{"compound": "cubic Cu", "space_group": "Fm-3m", "system": "Cu-site Al impurity at the edge dislocation (b = 1/2⟨110⟩), dislocation with b = 1/2⟨110⟩ lying along ⟨112⟩ in the (111) slip plane, defect–image distance 8.7 Å along the line", "method": "GGA-PBEsol", "Al nearest-neighbour distance at the dislocation core [angstrom]": 2.46, "q_Löwdin(Al) at the dislocation core [e]": -1.26, "core-centre distance of the minimum-energy site [angstrom]": 3.0, "excess Voronoi cell volume at its preferred segregation site in the solute-free core [%]": 5.2}
{"compound": "cubic Ir", "space_group": "Fm-3m", "system": "substitutional Al on the Ir site at the 1/2⟨110⟩ 60° dislocation, dislocation with b = 1/2⟨110⟩ lying along ⟨110⟩ in the (111) slip plane, defect–image distance 8.1 Å along the line", "method": "GGA-PBEsol", "bulk value of the shortest Al bond length [angstrom]": 2.68, "Lowdin charge of Al, bulk [e]": -0.53}
{"compound": "single Al interstitial in densified amorphous SiO2", "system": "for q = 0, averaged over cells with only the lowest-energy site of each counted", "method": "r2SCAN meta-GGA", "remark": "this method missed its lab check; the glass is a bond-switching model", "distance between Al and the closest atom [angstrom]": 1.71}
{"compound": "hexagonal GaN (gallium nitride)", "space_group": "P63mc", "system": "substitutional Al on the Ga site at a pure-edge threading dislocation (b = a), Burgers vector 1/3⟨11-20⟩, line along [0001], glide plane (1-100), core structure: 8 ring, one defect per 10.4 Å of line", "method": "r2SCAN meta-GGA", "nearest-neighbor distance of Al in bulk, q = 0 [angstrom]": 1.89, "Löwdin atomic charge on Al in the bulk (q = 0) [e]": 1.11, "relaxation volume in the bulk, charge state 0 [Å³]": -2.0}
{"compound": "cubic Si", "space_group": "Fd-3m", "system": "Al substituting for Si at the interstitial-type Frank partial, Burgers vector 1/3⟨111⟩, line along ⟨110⟩, fault plane (111), core structure: 5/7 ring, with every atom fourfold, one defect per 15.4 Å of line", "method": "r2SCAN meta-GGA", "Al nearest-neighbour distance at the dislocation core (q = -1) [angstrom]": 2.44, "net atomic charge of Al at the dislocation core from Löwdin population analysis, charge state -1 [e]": 0.06, "distance r from the core center, most stable site, charge state -1 [angstrom]": 2.9, "excess Voronoi volume of its most stable site in the clean dislocation core, for charge state -1 [%]": 4.7}
{"compound": "hexagonal SiC", "space_group": "P63mc", "system": "Al substituting for Si at the C-core basal-plane 30° Shockley partial, 4H polytype, Burgers vector 1/3⟨1-100⟩, line along ⟨11-20⟩, glide plane (0001), core structure: glide set, with its core atoms paired along the line, one defect per 12.3 Å of line", "method": "r2SCAN meta-GGA", "Al nearest-neighbour distance at the dislocation core (q = -1) [angstrom]": 1.95, "net atomic charge of Al at the dislocation core from Löwdin population analysis, charge state -1 [e]": 0.82, "distance r from the core center, most stable site, charge state -1 [angstrom]": 2.8, "excess Voronoi volume of its most stable site in the clean dislocation core, for charge state -1 [%]": 6.1}